Computed values

According to r²SCAN+rVV10, C₇H₁₂N₂O₃ in P1̄, no. 2 has an electrons per atom (filled shells, N 2p) of 3.1 and a band centre from the valence band top (filled shells, N 2p) of -6.26 eV.